* Cl/Ge(001)-(2×1), Cl-covered everywhere but the reaction site, reaction SiHCl3(g) → SiCl3* + H* (dissociative adsorption) at the two atoms of one dimer (bare Ge and bare Ge), 2.56 nm² surface cell: transition-state theory on HSE06-D3(BJ)//r2SCAN+rVV10 (remark: r2SCAN+rVV10 missed its lab check on barriers) decadic logarithm of the rate per available site in 1/s, from the gas phase over the barrier, at 1 Torr and 300 °C -1.5, decadic logarithm of the rate per available site in 1/s, from the gas phase over the barrier, at 1 Torr and 400 °C -1.1, decadic logarithm of the rate per available site in 1/s, from the gas phase over the barrier, at 1 Torr and 500 °C -0.8, log10 of the surface reaction rate constant in s⁻¹, starting from the adsorbed state, at 300 °C 3.2, log10 of the surface reaction rate constant in s⁻¹, starting from the adsorbed state, at 400 °C 4.6, log10 of the surface reaction rate constant in s⁻¹, starting from the adsorbed state, at 500 °C 5.5